| formula | symmetry | case | theory | remark | result |
|---|---|---|---|---|---|
| methylated a-SiO2 (SiOCH model) with 2.8 Si-CH3 and 1.4 OH per nm² | - | reaction C-H* + RuO4 → C-(RuO4·H)* at a full inhibitor layer of butyltrihydroxysilane (bound by Si(nBu)(OH)3 → SiC4H11O3* + H*; 2.8 per nm²), 1.45 nm² supercell | r²SCAN+rVV10 | an unconfirmed saddle; one patch of a glass that a learned potential made; the slab may have a lower form | length of the reacting H–O bond in the transition-state structure 1.11 Å; length of the reacting O–C bond in the transition-state structure 2.14 Å; length of the reacting C–H bond in the transition-state structure 1.51 Å |
| carbon | Fd-3m | silicon replacing carbon at the intrinsic stacking fault on the (111) plane, charge state 0 | r²SCAN (VASP) | not checked against measurements | ΔE_seg (site adjacent to the fault plane, nearest position, negative = segregation favored) -0.397 eV; change in fault energy per 1% of sites, estimated for a dilute random solid solution -13.1 mJ/m² |